Computed values

AlGa3As3Sb (Pmm2)
functional: LDA
remark: doubtful: it includes the strain energy of another functional's geometry
Al$_{4}$As$_{3}$Sb–Ga$_{4}$As$_{3}$Sb mixing energy (Pmm2 endmembers as reference): -5.859 meV/atom

Al$_{2}$As$_{3}$Ga$_{2}$Sb (Pmm2)
functional: LDA
remark: doubtful: it includes the strain energy of another functional's geometry
Al$_{4}$As$_{3}$Sb–Ga$_{4}$As$_{3}$Sb mixing energy (Pmm2 endmembers as reference): 3.647 meV/atom